DFT results

With r2SCAN, we obtain for HfMoP (P-62m) an electrons per atom (filled shells, Hf 5d) of 3.1, a band centre from the Fermi level (filled shells, Hf 5d) of -2.87 eV, an electrons per atom (filled shells, Mo 4d) of 5.5, a band centre from the Fermi level (filled shells, Mo 4d) of -2.26 eV, an electrons per atom (filled shells, P 3p) of 3.5 and a band centre from the Fermi level (filled shells, P 3p) of -4.76 eV.
Calculations on Al23B50 (P-1) with r2SCAN yield an electrons per atom (filled shells, Al 3p) of 1.4, a band centre from the Fermi level (filled shells, Al 3p) of -8.33 eV, an electrons per atom (filled shells, B 2p) of 2.7 and a band centre from the Fermi level (filled shells, B 2p) of -5.69 eV.
Calculations on Nd3InS6 (Pnnm) with r2SCAN yield an electrons per atom (filled shells, Nd 5d) of 1.8, an electrons per atom (filled shells, In 5s) of 0.9, a band centre from the valence band top (filled shells, In 5s) of -5.99 eV, an electrons per atom (filled shells, In 5p) of 1.5, an electrons per atom (filled shells, S 3p) of 4.7 and a band centre from the valence band top (filled shells, S 3p) of -2.00 eV.
Calculations on ZrPt9Ga2 (P4/mmm) with r2SCAN yield an electrons per atom (filled shells, Zr 4d) of 2.9, a band centre from the Fermi level (filled shells, Zr 4d) of -3.78 eV, an electrons per atom (filled shells, Pt 5d) of 8.9, a band centre from the Fermi level (filled shells, Pt 5d) of -3.51 eV, an electrons per atom (filled shells, Ga 4s) of 1.3 and a band centre from the Fermi level (filled shells, Ga 4s) of -6.91 eV.
Calculations on ThPN3 (Cmcm) with r2SCAN yield an electrons per atom (filled shells, N 2p) of 4.1 and a band centre from the valence band top (filled shells, N 2p) of -2.65 eV.
With r2SCAN, we obtain for La4Sn2N (I4/mmm) an electrons per atom (filled shells, La 5d) of 1.8, a band centre from the Fermi level (filled shells, La 5d) of -2.12 eV, an electrons per atom (filled shells, La 4f) of 0.2, a band centre from the Fermi level (filled shells, La 4f) of -1.81 eV, an electrons per atom (filled shells, Sn 5s) of 1.4 and a band centre from the Fermi level (filled shells, Sn 5s) of -7.05 eV.
With r2SCAN+rVV10, we obtain for BaSrIrSi (R3m) an electrons per atom (filled shells, Ba 5p) of 6.0, a band centre from the Fermi level (filled shells, Ba 5p) of -13.98 eV, an electrons per atom (filled shells, Ir 5d) of 8.4, a band centre from the Fermi level (filled shells, Ir 5d) of -2.76 eV, an electrons per atom (filled shells, Si 3p) of 3.2 and a band centre from the Fermi level (filled shells, Si 3p) of -3.14 eV.
With r2SCAN, we obtain for YScGaAl (F-43m) an electrons per atom (filled shells, Ga 4p) of 2.3, a band centre from the Fermi level (filled shells, Ga 4p) of -2.58 eV, an electrons per atom (filled shells, Al 3p) of 2.2 and a band centre from the Fermi level (filled shells, Al 3p) of -2.38 eV.
Calculations on Lu2Si2O7 (lutetium pyrosilicate) (P21/c) with r2SCAN yield an electrons per atom (filled shells, O 2p) of 5.1 and a band centre from the valence band top (filled shells, O 2p) of -2.37 eV.
Calculations on Zr2Zn3In3 (Pmmm) with r2SCAN yield an electrons per atom (filled shells, In 5p) of 2.5 and a band centre from the Fermi level (filled shells, In 5p) of -3.38 eV.
With r2SCAN, we obtain for Nd3SbO7 (Cmcm) an electrons per atom (filled shells, O 2p) of 4.9 and a band centre from the valence band top (filled shells, O 2p) of -1.93 eV.
Calculations on Cs4PbCl6 (R-3c) with r2SCAN+rVV10 yield an electrons per atom (filled shells, Cs 5p) of 6.0, a band centre from the valence band top (filled shells, Cs 5p) of -6.67 eV, an electrons per atom (filled shells, Pb 6s) of 1.9, a band centre from the valence band top (filled shells, Pb 6s) of -5.77 eV, an electrons per atom (filled shells, Pb 6p) of 1.3 and an electrons per atom (filled shells, Cl 3p) of 5.7.